First-principles data

rock-salt TiN (Fm-3m), (110) surface, 4.5 Å film by DFT-PBEsol -> workfunction 3.30 eV [measured: TiN (Fm-3m): work function = 4.7 eV]